Simulation summary

PBEsol predicts that Mg diffusion along the Σ19 (331)[1-10] symmetric tilt grain boundary in fcc Al (remark: the same calculation in r2SCAN missed its lab check) has an activation energy including any defect formation (along [1-10]) of 0.99 eV and an activation energy including any defect formation (along [11-6]) of 1.27 eV.
r2SCAN gives Ag diffusion along the Σ5(210)[001] STGB in fcc Ir (remark: this method missed its lab check) an activation energy including any defect formation (along [001]) of 3.14 eV, an activation energy including any defect formation (along [1-20]) of 3.48 eV, an activation energy in the easiest direction minus the bulk's of -0.90 eV and an activation energy in the easiest direction minus the bulk's, plus the segregation energy of -1.93 eV.
r2SCAN predicts that O diffusion along the Σ7 (111) twist grain boundary in fcc Cu (remark: this method missed its lab check) has an activation energy including any defect formation (along [3-2-1]) of 0.90 eV, an activation energy including any defect formation (along [14-5]) of 0.90 eV, an activation energy in the easiest direction minus the bulk's of 0.30 eV and an activation energy in the easiest direction minus the bulk's, plus the segregation energy of -0.48 eV.